With DFT-PBE, we obtain for cubic RuSi2 in Fm-3m a mean atomic volume of 16 Å³ per atom.